First-principles data

Calculations on the (101) face of BaFe<sub>2</sub>Se<sub>4</sub> (I4/m) (8.6 Å film) with TASK (remark: not the ground state; doubtful: the gap is so narrow that the bands may be crossed or inverted) yield a calculated direct band gap of 0.189 eV. With DFT-PBEsol, we obtain for GaSO3H (P-1) (remark: doubtful) a reciprocal of the direction-averaged inverse hole effective mass of 3.469 m0. Calculations on the (100) face of ordered HgSe<sub>0.4</sub>Te<sub>0.6</sub> (I-4m2) (6.8 Å film) with DFT (r2SCAN) yield an electron affinity (EA) of 4.46 eV. With hybrid DFT (HSE06), we obtain for Ag<sub>Pd</sub> in Mg<sub>4</sub>Pd<sub>3</sub> (R-3) (1 in 12) an energy of substitution of 1.27 eV.